m-hafnium oxide, Ta_{Hf}–H_{i} complex, charge -1, spin 1/2, about C1 symmetry, nucleus: O with 2 Hf at 2.02 to 2.12 Å and 1 Ta at 2.07 Å, 2.07 Å from the atom with the most spin; HSE06 hybrid DFT; isotropic part of the ¹⁷O hyperfine tensor 5.11 MHz; anisotropic part b of the ¹⁷O hyperfine interaction (A∥ = a_iso + 2b) -3.31 MHz; oxygen-17 quadrupole coupling constant (QCC) -1.34 MHz; EFG asymmetry parameter η 0.71; net spin within the atom's Voronoi cell 0.041 electrons; l = 0 projected spin population in the atom's PAW sphere -0.001 electrons
θ-alumina, Mg_{Al}–Mg_{Al} complex, charge 0, spin 1, on the Al site with 6 O at a mean 1.93 Å and the Al site with 6 O at a mean 1.93 Å, about Ci symmetry, nucleus: O with 3 Al at 1.76 to 1.89 Å, 2.95 Å from the atom with the most spin, mean of 2 alike; r2SCAN on HSE06 geometries (remark: in a test radical the isotropic part was over 25% off the all-electron value); isotropic part of the ¹⁷O hyperfine tensor -3.65 MHz; anisotropic part b of the ¹⁷O hyperfine interaction (A∥ = a_iso + 2b) -3.65 MHz
monoclinic zirconia, Ca_{Zr}–V_{O} complex, charge -1, spin 1/2, on the O site with 3 Zr at a mean 2.09 Å, about C1 symmetry, nucleus: O with 4 Zr at 2.10 to 2.27 Å, 4.97 Å from the atom with the most spin; PBEsol on HSE06 geometries; isotropic part of the ¹⁷O hyperfine tensor -6.36 MHz; anisotropic part b of the ¹⁷O hyperfine interaction (A∥ = a_iso + 2b) -1.35 MHz; oxygen-17 quadrupole coupling constant (QCC) -0.74 MHz; net spin within the atom's Voronoi cell 0.011 electrons
HZO in Pc, #7, F_{O}–Y_{Hf} complex, polar orthorhombic phase, Hf and Zr in alternate (001) planes, charge -1, spin 1/2, on the O site with 1 Hf and 2 Zr at a mean 2.11 Å, about C1 symmetry, nucleus: O with 2 Zr at 2.14 to 2.17 Å and 2 Hf at 2.14 to 2.19 Å, 2.17 Å from the atom with the most spin; PBEsol on HSE06 geometries (remark: this charge is never the stable one); isotropic part of the ¹⁷O hyperfine tensor -0.39 MHz; anisotropic part b of the ¹⁷O hyperfine interaction (A∥ = a_iso + 2b) -6.06 MHz; oxygen-17 quadrupole coupling constant (QCC) -0.74 MHz; net spin within the atom's Voronoi cell 0.078 electrons